| Crystal | Symmetry | Case | Method | Remark | Result | experiment |
|---|---|---|---|---|---|---|
| V₂OCl₂ | Fddd, orthorhombic | double counting: following, kelvin: 600 | PBEsol+DMFT at 600 K | - | proportion of states on the magnetic ions at the poorer edge of the DMFT band gap, defined as 0 if the gap is absent or set by a broad band 89 % | - |
| samarium orthotantalate | P2/c, monoclinic | - | r²SCAN | 4f levels left out | calculated minimum vertical gap between the valence and conduction bands 4.89 eV | SmTaO4 (C2/c): optical gap = 3.68 eV (diffuse reflectance) |
| Heusler MgNi2In | Fm-3m | - | GGA-PBEsol | - | cell volume per atom 14.2 Å3/atom | - |
| KCuZrTe₃ | Cmcm, orthorhombic | - | HSE | - | mass per unit volume 5.31 g/cm^3; ΔE vs. competing phases -36 meV per atom | - |